DFT results

Compound  Symmetry  Theory  Result
sodium silver copper fluoride NaAgCuF<sub>5</sub>  P-1, triclinic  r²SCAN+U  nearest neighbours (Cu–F) 1.89 Å; nearest neighbours (Ag–F) 2.07 Å; nearest neighbours (Na–F) 2.27 Å
Cs2Au2P2S6  C2/m  r²SCAN+rVV10  nearest neighbours (P–S) 1.98 Å; nearest neighbours (Au–S) 2.30 Å; nearest neighbours (Cs–S) 3.56 Å
Ni<sub>8</sub>Si<sub>2</sub>As  C2/m, monoclinic  r2SCAN  nearest neighbours (Ni–Si) 2.24 Å; nearest neighbours (Ni–As) 2.34 Å
Ag6RhBr12  R-3  r²SCAN+rVV10  nearest neighbours (Rh–Br) 2.48 Å; nearest neighbours (Ag–Br) 2.60 Å
intermetallic NbPtGa  F-43m, cubic  r2SCAN  nearest neighbours (Nb–Pt) 2.61 Å; nearest neighbours (Pt–Ga) 2.61 Å
Ni3Pt2  Fdd2  r2SCAN  nearest neighbours (Ni–Ni) 2.48 Å; nearest neighbours (Ni–Pt) 2.53 Å
KAg2PSe4  I-42m  r²SCAN+rVV10  nearest neighbours (P–Se) 2.22 Å; nearest neighbours (Ag–Se) 2.68 Å; nearest neighbours (K–Se) 3.31 Å
intermetallic MnFeSn<sub>4</sub>  I422, tetragonal  r2SCAN  nearest neighbours (Mn–Fe) 2.70 Å; nearest neighbours (Fe–Sn) 2.84 Å
Hf4NbRh3  Pmmm  r2SCAN  nearest neighbours (Hf–Rh) 2.77 Å; nearest neighbours (Hf–Nb) 2.83 Å
strontium iridium boride Sr<sub>2</sub>Ir<sub>5</sub>B<sub>4</sub>  Fmmm, orthorhombic  r2SCAN  nearest neighbours (Ir–B) 2.14 Å; nearest neighbours (Sr–B) 3.05 Å
vanadium aluminum nitride V<sub>3</sub>AlN  Cmcm, orthorhombic  r2SCAN  nearest neighbours (V–N) 1.97 Å; nearest neighbours (V–Al) 2.58 Å
palladium titanium sulfide PdTi<sub>5</sub>S<sub>10</sub>  P-1, triclinic  r2SCAN  nearest neighbours (Ti–S) 2.39 Å; nearest neighbours (Pd–S) 2.49 Å
zirconium titanium gallium carbide Zr<sub>4</sub>Ti<sub>2</sub>Ga<sub>3</sub>C<sub>3</sub>  C2/c, monoclinic  r2SCAN  nearest neighbours (Ti–C) 2.14 Å; nearest neighbours (Zr–C) 2.28 Å; nearest neighbours (Ga–Ga) 2.74 Å
radium palladium chloride RaPdCl<sub>6</sub>  R-3m, rhombohedral  r²SCAN+rVV10  nearest neighbours (Pd–Cl) 2.33 Å; nearest neighbours (Ra–Cl) 3.29 Å
Fe<sub>10</sub>O<sub>9</sub>F<sub>11</sub>  P1, triclinic  r²SCAN+U  nearest neighbours (Fe–O) 1.85 Å; nearest neighbours (Fe–F) 1.99 Å
C<sub>16</sub>H<sub>16</sub>CoN<sub>2</sub>O<sub>4</sub>  P-1, triclinic  r²SCAN+rVV10  nearest neighbours (H–C) 1.08 Å; nearest neighbours (C–O) 1.26 Å; nearest neighbours (N–C) 1.34 Å; nearest neighbours (C–C) 1.38 Å; nearest neighbours (Co–O) 2.02 Å
intermetallic Zr<sub>2</sub>Pd<sub>3</sub>Au<sub>2</sub>  C2/m, monoclinic  r2SCAN  nearest neighbours (Zr–Pd) 2.77 Å; nearest neighbours (Au–Au) 2.84 Å
lithium americium oxide LiAmO<sub>2</sub>  Pnma, orthorhombic  r2SCAN  nearest neighbours (Li–O) 1.89 Å; nearest neighbours (Am–O) 2.29 Å
intermetallic HfGa  Cmcm, orthorhombic  r2SCAN  nearest neighbours (Ga–Ga) 2.50 Å; nearest neighbours (Hf–Ga) 2.77 Å
ZnCoF4  C2/c  r²SCAN+U  nearest neighbours (Zn–F) 1.96 Å; nearest neighbours (Co–F) 2.01 Å
Rb<sub>6</sub>Au<sub>2</sub>I<sub>3</sub>Cl  C2/m, monoclinic  r²SCAN+rVV10  nearest neighbours (Rb–Cl) 3.34 Å; nearest neighbours (Rb–Au) 3.45 Å; nearest neighbours (Rb–I) 3.59 Å
yttrium manganese bromide Y<sub>7</sub>MnBr<sub>12</sub>  R-3, rhombohedral  r²SCAN+rVV10  nearest neighbours (Y–Mn) 2.64 Å; nearest neighbours (Y–Br) 2.81 Å
La4In5S13  Pbam  r2SCAN  nearest neighbours (In–S) 2.46 Å; nearest neighbours (La–S) 2.92 Å
lanthanum yttrium silicide LaY<sub>2</sub>Si<sub>4</sub>  Immm, orthorhombic  r2SCAN  nearest neighbours (Si–Si) 2.39 Å; nearest neighbours (Y–Si) 2.95 Å; nearest neighbours (La–Si) 3.17 Å
SrZnAl3  I-4m2  r2SCAN  nearest neighbours (Al–Al) 2.64 Å; nearest neighbours (Zn–Al) 2.65 Å; nearest neighbours (Sr–Al) 3.35 Å
barium scandium plutonium oxide Ba<sub>2</sub>ScPuO<sub>6</sub>  P-1, triclinic  r2SCAN  nearest neighbours (Sc–O) 2.11 Å; nearest neighbours (Pu–O) 2.13 Å; nearest neighbours (Ba–O) 2.80 Å
RbCeGeS<sub>4</sub>  P2<sub>1</sub>/m, monoclinic  r²SCAN+rVV10  nearest neighbours (Ge–S) 2.19 Å; nearest neighbours (Ce–S) 2.87 Å; nearest neighbours (Rb–S) 3.32 Å
HgSn2Bi2  P4/mbm  r²SCAN+rVV10  nearest neighbours (Sn–Bi) 3.20 Å; nearest neighbours (Hg–Sn) 3.35 Å
strontium palladium phosphide Sr<sub>3</sub>Pd<sub>2</sub>P<sub>3</sub>  Cmcm, orthorhombic  r2SCAN  nearest neighbours (P–P) 2.24 Å; nearest neighbours (Pd–P) 2.45 Å; nearest neighbours (Sr–P) 3.06 Å
La3Bi2Sb  Immm  r²SCAN+rVV10  nearest neighbours (La–Sb) 3.27 Å; nearest neighbours (La–Bi) 3.30 Å
intermetallic ScFeNiAl  F-43m, cubic  r2SCAN  nearest neighbours (Fe–Al) 2.63 Å; nearest neighbours (Sc–Fe) 2.63 Å; nearest neighbours (Sc–Ni) 2.63 Å
rubidium potassium chromium hydride Rb<sub>2</sub>KCrH<sub>6</sub>  Fm-3m, cubic  r2SCAN  nearest neighbours (Cr–H) 1.75 Å; nearest neighbours (K–H) 2.58 Å; nearest neighbours (Rb–H) 3.09 Å